When Na3PaO4 [Fmmm] is calculated with r2SCAN meta-GGA, the band gap pressure coefficient is -0.2 meV/GPa, the theoretical hydrostatic deformation potential of the gap (dE_g/dlnV) is 0.01 eV, the theoretical derivative of the smallest direct gap with respect to ln V is 0.28 eV and the bulk modulus B is 66.7 GPa.
When FeNiRh4Ga2 [P4/mmm] is calculated with r2SCAN meta-GGA, the reflectivity at 450 nm is 59 %, the reflectivity at 550 nm is 58 %, the reflectivity at 633 nm is 59 % and the reflectivity at 650 nm is 59 %.
When Ba2PtAuAl4 [Amm2] is calculated with r2SCAN meta-GGA, the single-crystal elastic constant C44 is 16.9 GPa, the single-crystal elastic constant C55 is 23.9 GPa and the single-crystal elastic constant C66 is 54.9 GPa.
When Rb2KZn2F7 [I4/mmm] is calculated with r2SCAN meta-GGA, the 2p orbital population per F atom (occupied states) is 5.8 and the centroid of the occupied F 2p PDOS (E_VBM = 0) is -2.38 eV.
We ran r2SCAN+rVV10 on Na2YbCdSb2 [Pmc21] and found that its band gap pressure coefficient is -20.3 meV/GPa, its theoretical hydrostatic deformation potential of the gap (dE_g/dlnV) is 0.72 eV, its theoretical derivative of the smallest direct gap with respect to ln V is -0.33 eV and its bulk modulus B is 35.5 GPa.
When Rb2NaNbTe4 [I-42m] is calculated with r2SCAN+rVV10, the 5p orbital population per Te atom (occupied states) is 4.7 and the centroid of the occupied Te 5p PDOS (E_VBM = 0) is -1.47 eV.
When Mg2FeMoO6 [P1] is calculated with r2SCAN+U, the m_e* (DOS) is 5.2 m0, the effective density of states in the conduction band at 300 K is 2.9e+20 per cm³, the separation between the lowest conduction band and the next one of the same spin is 0.06 eV, the hole effective mass is 11 m0, the hole DOS effective mass is 15 m0 and the 300 K effective density of valence-band states N_V is 1.5e+21 per cm³.
We ran r2SCAN meta-GGA on La2NiRh [Amm2] and found that its average Bader charge of La is 1.22 e, its average Bader charge of Ni is -1.05 e and its average Bader charge of Rh is -1.40 e.
We ran r2SCAN+U on Cs4UBr7 [C2/m] and found that its energy above the hull (EAH) is 51 meV per atom and its theoretical density is 4.00 g/cm3.
When cisplatin (diamminedichloroplatinum(II)) is calculated with r2SCAN+rVV10, the energy separation between the two highest valence bands is 1.01 eV.
We ran r2SCAN meta-GGA on ZrNbW6 [P4/mmm] and found that its avg. Bader vol. (Zr) is 12.6 Å³, its avg. Bader vol. (Nb) is 13.7 Å³ and its avg. Bader vol. (W) is 17.8 Å³.
When SrCa2YSe4 [P2/m] is calculated with r2SCAN+rVV10, the volume-normalised absorption cross-section of a small spherical particle in water over 400–700 nm is 2.3 μm²/μm³ and the volume-normalised absorption cross-section of a small spherical particle in water over 700–1350 nm is 23 μm²/μm³.